- a free-standing (010) film of 6 cation layers cut from polar orthorhombic (Pca21) HfO2, polar axis c, with 2 HCl taken up on each face per 26 Å² cell: HSE06 on r2SCAN+rVV10 geometries (remark: not checked against measurements; the bare film is only metastable; sensitive to the arrangement of H) change in ionisation energy from the bare film (from the bulk band edge, mean of both faces) 0.95 eV
- molybdenum (100) (clean starting surface, added fluorine coverage 7.6 nm⁻²), recoil ejection of MoF from the surface, kick along the outward normal to the group MoF as a whole with ligands that it shared with its neighbours, which has 9 Mo-Mo, 1 Mo-F and 1 F-Mo bonds to the surface and whose Mo lies 1.52 Å below the highest atom, 0.79 nm² cell at 0 K: r2SCAN+rVV10 on r2SCAN geometries (remark: the same calculation in r2SCAN missed its lab check on differences between elements' cohesive energies) frozen-atom removal energy (to take neutral MoF far away with every atom frozen) 8.28 eV
- amorphous In-Zn oxide (In:Zn = 1:3), Zn atom (bonded to 4 O; 3.36 Å from the defect) at an O vacancy holding one H (charge +1; as H on metal; the missing O was bonded to 4 Zn; nearest metals Zn at 1.9 Å, Zn at 2.0 Å, Zn at 2.1 Å, Zn at 2.7 Å and Zn at 3.4 Å): HSE06 on r2SCAN geometries (remark: such values missed their lab check; a learned potential made the glass) quadrupole coupling C_Q of ⁶⁷Zn 31.7 MHz
- amorphous SiO2 with 4.1 OH/nm², band of the C-C stretch of CH2 bonded to C and Si (mixed with the C-C stretch of CH3 bonded to C; rock of CH3 bonded to C; one mode per cell) at the reacting site after the step O-H* + Si(nPr)(OMe)3 → O-Si(nPr)(OMe)2* + MeOH, 1.5 nm² cell: r2SCAN+rVV10 (remark: not checked against measurements; one small patch, and a learned potential made the glass; the product may have lower forms) infrared intensity (per cell, field normal to the surface) 4.4 km/mol
- bare Ir(111), band of the antisymmetric deformation of CH3 bonded to Al and Ir (the higher in wavenumber of 2 such; one mode per cell) at the reacting site before the step Cl* + AlMe2* → AlMe2Cl (earlier: AlMe2Cl monomer dissociates at its bond to Cl), 1.0 nm² cell: PBEsol (remark: not checked against measurements) infrared intensity (per cell, field normal to the surface) 0.1 km/mol
- bare Cu(111), N atom (bonded to 2 C and Si, and to Cu of the surface) of intact adsorbed SiH3(NEt2), coverage 1.14 per nm²: r2SCAN ΔSCF on r2SCAN+rVV10 geometries (remark: not checked against measurements) core-level N 1s binding-energy shift (relative to N bonded to 2 C and Si in gaseous SiH3(NEt2), after adding the adsorbate-free surface's work function) -0.39 eV, initial-state part of the N 1s shift (relative to N bonded to 2 C and Si in gaseous SiH3(NEt2), after adding the adsorbate-free surface's work function) 2.19 eV, final-state (screening) part of the N 1s shift (relative to N bonded to 2 C and Si in gaseous SiH3(NEt2), after adding the adsorbate-free surface's work function) -2.58 eV
- gaseous WO2(NEt2)2, name: bis(diethylamido)dioxotungsten: G0W0@ωB97X-D3(BJ)//ωB97X-D3(BJ) (remark: not checked against measurements) binding energy of occupied level 13 (counted from the highest, with levels of like energy grouped) 13.4 eV, binding energy of occupied level 14 (counted from the highest, with levels of like energy grouped) 13.6 eV, binding energy of occupied level 15 (counted from the highest, with levels of like energy grouped) 13.7 eV, binding energy of occupied level 16 (counted from the highest, with levels of like energy grouped) 14.4 eV, binding energy of occupied level 17 (counted from the highest, with levels of like energy grouped) 14.7 eV, binding energy of occupied level 18 (counted from the highest, with levels of like energy grouped) 15.1 eV
- HfO4Zr [Pc], complex of a Ta substitutional on Hf and an Y substitutional on Hf (Ta_Hf–Y_Hf), polar orthorhombic phase, Hf and Zr in alternate (001) planes, charge 0: r2SCAN Bader charge of O (one atom 3.2 Å from the defect's centre) -1.30 e, Bader charge of O (one atom 3.7 Å from the defect's centre) -1.30 e, Bader charge of O (one atom 3.8 Å from the defect's centre) -1.33 e, Bader charge of O (mean over 2 atoms 3.9 Å from the defect's centre) -1.34 e, Bader charge of O (one atom 4.0 Å from the defect's centre) -1.35 e